{"compound": "non-crystalline SiBCN with 8 atom % H (represented by Si28B24N54C8H10)", "system": "reaction Si-C + H2O → Si-OH + H-C of one molecule with one Si-C bond, at one 2.01 Å bond picked as typical, with the attacked Si bonded to 2 N and 2 C, and the leaving C to 4 Si at angles of 91°, 115° and 117° to the bond", "method": "r2SCAN+rVV10", "remark": "this method missed its lab check on reaction energies; the glass is a bond-switching model; other bonds change too; this glass's gap and easiest reactions may be those of defects", "reaction energy (from the free gas and the empty glass, negative if favourable) [eV]": 1.23}